| compound | space group | case | functional | remark | result |
|---|---|---|---|---|---|
| Hf2La2O7 | Cmc21 | p-type transport | r2SCAN with spin–orbit coupling | The holes are so heavy that they may hop rather than move in bands, which the calculation assumes | Seebeck coefficient at 900 K and a carrier concentration of 1e+18 cm⁻³ 842 uV/K; Seebeck coefficient at 900 K and a carrier concentration of 1e+19 cm⁻³ 644 uV/K; Seebeck coefficient at 900 K and a carrier concentration of 1e+20 cm⁻³ 446 uV/K; Seebeck coefficient at 900 K and a carrier concentration of 1e+21 cm⁻³ 250 uV/K |
| NiMgSrH4 | P213 | electrons in the conduction band | HSE06 with spin–orbit coupling | - | Seebeck coefficient at 900 K and a carrier concentration of 1e+18 cm⁻³ -797 uV/K; Seebeck coefficient at 900 K and a carrier concentration of 1e+19 cm⁻³ -599 uV/K; Seebeck coefficient at 900 K and a carrier concentration of 1e+20 cm⁻³ -401 uV/K; Seebeck coefficient at 900 K and a carrier concentration of 1e+21 cm⁻³ -202 uV/K |
| Sr4Al6WO16 | I-43m | holes | HSE06 with spin–orbit coupling | - | Seebeck coefficient at 900 K and a carrier concentration of 1e+18 cm⁻³ 718 uV/K; Seebeck coefficient at 900 K and a carrier concentration of 1e+19 cm⁻³ 520 uV/K; Seebeck coefficient at 900 K and a carrier concentration of 1e+20 cm⁻³ 323 uV/K; Seebeck coefficient at 900 K and a carrier concentration of 1e+21 cm⁻³ 139 uV/K |
| In3ScY2Te6 | C2/m | electrons in the conduction band | r2SCAN with spin–orbit coupling | The undoped crystal's own electrons and holes change the coefficient by 10 μV/K or more up to 10²⁰ per cm³ at 300 K, up to 10²¹ at 600 K and up to 10²¹ at 900 K, and the second set's often at heavier doping and lower temperature too. Those values hang on the overlap, and on giving electrons and holes the same relaxation time. r2SCAN can close a real gap. HSE06 gives these bands no gap | Seebeck coefficient at 900 K and a carrier concentration of 1e+18 cm⁻³ 2 uV/K; Seebeck coefficient at 900 K and a carrier concentration of 1e+19 cm⁻³ -3 uV/K; Seebeck coefficient at 900 K and a carrier concentration of 1e+20 cm⁻³ -41 uV/K; Seebeck coefficient at 900 K and a carrier concentration of 1e+21 cm⁻³ -104 uV/K |
| GaZnAgTe3 | Cm | p-type transport | r2SCAN with spin–orbit coupling | The undoped crystal's own electrons and holes change the coefficient by 10 μV/K or more up to 10¹⁸ per cm³ at 600 K and up to 10¹⁹ at 900 K, and the second set's often at heavier doping and lower temperature too. Those values, of which some even have their sign reversed, hang on the gap, and on giving electrons and holes the same relaxation time. r2SCAN usually makes a gap too narrow. HSE06 gives these bands a gap of 0.83 eV | Seebeck coefficient at 900 K and a carrier concentration of 1e+18 cm⁻³ -67 uV/K; Seebeck coefficient at 900 K and a carrier concentration of 1e+19 cm⁻³ 303 uV/K; Seebeck coefficient at 900 K and a carrier concentration of 1e+20 cm⁻³ 230 uV/K; Seebeck coefficient at 900 K and a carrier concentration of 1e+21 cm⁻³ 73 uV/K |
| Ti2BaO5 | Pnma | p-type transport | HSE06 with spin–orbit coupling | The holes are so heavy that they may hop rather than move in bands, which the calculation assumes | Seebeck coefficient at 900 K and a carrier concentration of 1e+18 cm⁻³ 836 uV/K; Seebeck coefficient at 900 K and a carrier concentration of 1e+19 cm⁻³ 638 uV/K; Seebeck coefficient at 900 K and a carrier concentration of 1e+20 cm⁻³ 440 uV/K; Seebeck coefficient at 900 K and a carrier concentration of 1e+21 cm⁻³ 240 uV/K |
| InAl3B4O12 | R32 | electrons in the conduction band | HSE06 with spin–orbit coupling | - | Seebeck coefficient at 900 K and a carrier concentration of 1e+18 cm⁻³ -565 uV/K; Seebeck coefficient at 900 K and a carrier concentration of 1e+19 cm⁻³ -368 uV/K; Seebeck coefficient at 900 K and a carrier concentration of 1e+20 cm⁻³ -182 uV/K; Seebeck coefficient at 900 K and a carrier concentration of 1e+21 cm⁻³ -53 uV/K |
| wollastonite (CaSiO3) | P-1 | electrons in the conduction band | r2SCAN with spin–orbit coupling | - | Seebeck coefficient at 900 K and a carrier concentration of 1e+18 cm⁻³ -548 uV/K; Seebeck coefficient at 900 K and a carrier concentration of 1e+19 cm⁻³ -351 uV/K; Seebeck coefficient at 900 K and a carrier concentration of 1e+20 cm⁻³ -167 uV/K |